Computed values

With PBEsol, we obtain for the (110) surface of AgCd [Pm-3m] (11.7 Å film) a mean nearest-neighbour distance of 2.858 Å, a height difference between the highest and lowest nuclei in the film of 9.629 Å and a smallest interatomic separation of 2.840 Å.
With PBEsol, we obtain for InSc$_3$ (111) [#221] (5.2 Å thick film) a mean nearest-neighbour distance of 3.084 Å, a height difference between the highest and lowest nuclei in the film of 2.618 Å and a smallest interatomic separation of 3.084 Å.
With r2SCAN, we obtain for MoHfO$_5$ (010) [#8] (3.8 Å thick film) a mean nearest-neighbour distance of 1.851 Å, a height difference between the highest and lowest nuclei in the film of 3.395 Å and a smallest interatomic separation of 1.735 Å.
With PBEsol, we obtain for CoMnS$_2$ (11$\bar{2}$0) [#166] (3.4 Å thick film) (remark: doubtful) a mean nearest-neighbour distance of 2.165 Å, a height difference between the highest and lowest nuclei in the film of 2.251 Å and a smallest interatomic separation of 2.149 Å.
With r2SCAN, we obtain for B3 AlP (110) (7.7 Å thick film) a mean nearest-neighbour distance of 2.326 Å, a height difference between the highest and lowest nuclei in the film of 6.158 Å and a smallest interatomic separation of 2.313 Å.
With PBE, we obtain for alpha-quartz SiO$_2$ (0001) [#154] (14.7 Å thick film) (remark: doubtful) a mean nearest-neighbour distance of 1.619 Å.
Calculations on an isolated sheet of BiSb$_5$Se$_3$Te$_6$ [#8] (layer number N = 1) with r2SCAN+rVV10 yield a mean nearest-neighbour distance of 2.978 Å, a thickness between the outermost atoms of 7.129 Å, an a of 4.199 Å and a cell length b of 11.13 Å.
With PBE, we obtain for the (110) surface of TiSnSe4 [Imma] (5.3 Å film) a mean nearest-neighbour distance of 2.512 Å, a height difference between the highest and lowest nuclei in the film of 3.675 Å and a smallest interatomic separation of 2.411 Å.
Calculations on an isolated sheet of Pt$_4$SeS$_7$ [#156] (3 monolayers) with PBE+D3(BJ) yield a mean nearest-neighbour distance of 2.399 Å, a thickness between the outermost atoms of 12.21 Å and an average interlayer spacing of 4.778 Å.
Calculations on Fe (110) [#225] (7.2 Å thick film) with PBEsol (remark: doubtful) yield a mean nearest-neighbour distance of 2.289 Å, a height difference between the highest and lowest nuclei in the film of 5.736 Å and a smallest interatomic separation of 2.279 Å.
Calculations on GaIn (110) [#221] (12.5 Å thick film) with PBEsol yield a mean nearest-neighbour distance of 3.031 Å, a height difference between the highest and lowest nuclei in the film of 9.907 Å and a smallest interatomic separation of 3.006 Å.
With rVV10, we obtain for a 2D sheet of MgSiTe₃ [R3m] (3-layer slab) a mean nearest-neighbour distance of 2.824 Å, a thickness between the outermost atoms of 27.66 Å and an average interlayer spacing of 10.30 Å.
Calculations on Zn$_2$CdMgO$_4$ (11$\bar{2}$0) [#156] (8.3 Å thick film) with PBEsol yield a mean nearest-neighbour distance of 1.952 Å, a height difference between the highest and lowest nuclei in the film of 7.310 Å and a smallest interatomic separation of 1.848 Å.
Calculations on an isolated sheet of monoclinic GeP (2 monolayers) with r2SCAN+D3(BJ) yield a mean nearest-neighbour distance of 2.335 Å, a thickness between the outermost atoms of 11.54 Å and an average interlayer spacing of 6.659 Å.
With PBE, we obtain for the (11-20) surface of LuSi2 [P6/mmm] (6.1 Å film) a mean nearest-neighbour distance of 2.562 Å, a height difference between the highest and lowest nuclei in the film of 4.264 Å and a smallest interatomic separation of 2.376 Å.
With PBE+D3(BJ), we obtain for an isolated sheet of stage-2 lithiated graphite (LiC$_{12}$) (2 monolayers) a mean nearest-neighbour distance of 1.499 Å, a thickness between the outermost atoms of 10.70 Å and an average interlayer spacing of 6.991 Å.
Calculations on In$_3$P$_2$Sb (010) [#44] (13.1 Å thick film) with PBE yield a mean nearest-neighbour distance of 2.618 Å, a height difference between the highest and lowest nuclei in the film of 11.41 Å and a smallest interatomic separation of 2.570 Å.
Calculations on the (0001) surface of α-Ga2O3 [R-3c] (4.5 Å film) with PBE yield a mean nearest-neighbour distance of 1.845 Å, a height difference between the highest and lowest nuclei in the film of 2.822 Å and a smallest interatomic separation of 1.806 Å.
Calculations on TaSi$_2$ (001) [#70] (10.8 Å thick film) with PBE yield a mean nearest-neighbour distance of 2.575 Å, a height difference between the highest and lowest nuclei in the film of 8.967 Å and a smallest interatomic separation of 2.531 Å.
Calculations on an isolated sheet of BiSbBr$_6$ with PBE yield a mean nearest-neighbour distance of 2.857 Å, a thickness between the outermost atoms of 3.334 Å, an a of 7.300 Å and a mean bond length at the Br site for 2-fold coordination of 2.878 Å.
With PBEsol, we obtain for Ir$_3$Li (100) [#44] (5.3 Å thick film) a mean nearest-neighbour distance of 2.519 Å, a height difference between the highest and lowest nuclei in the film of 4.649 Å and a smallest interatomic separation of 2.436 Å.
Calculations on CdO (001) [#225] (7.0 Å thick film) with LDA yield a mean nearest-neighbour distance of 2.321 Å, a height difference between the highest and lowest nuclei in the film of 4.655 Å and a smallest interatomic separation of 2.314 Å.
Calculations on the (10-10) surface of YAl2N3 [P-3m1] (8.1 Å film) with PBE yield a mean nearest-neighbour distance of 1.942 Å, a height difference between the highest and lowest nuclei in the film of 6.766 Å and a smallest interatomic separation of 1.835 Å.
Calculations on TiZrHfN$_3$ (010) [#44] (6.7 Å thick film) with PBE yield a mean nearest-neighbour distance of 2.163 Å, a height difference between the highest and lowest nuclei in the film of 4.642 Å and a smallest interatomic separation of 2.039 Å.